Simulation summary

An In atom (bonded to 4 O and 1 H; to 5 O without the defect; 2.09 Å from the defect) at interstitial H (charge -1; as H on metal; nearest metals In at 1.9 Å, In at 2.1 Å, Ga at 3.1 Å, Ga at 3.1 Å and Zn at 3.4 Å) in amorphous InGaZnO4 of low density (5.24 g/cm³) was studied in DFT-r2SCAN (remark: not checked against measurements; a learned potential made the glass; usually not the lowest form at this charge; without the cell's charged background, about 0.2 eV higher per unit of positive charge; with the core hole its sign may differ), where its initial-state chemical shift of the In 1s binding energy from its mean in the defect-free film equals -0.09 eV and its change in the atom's initial-state In 1s binding energy on introducing the defect equals -0.06 eV.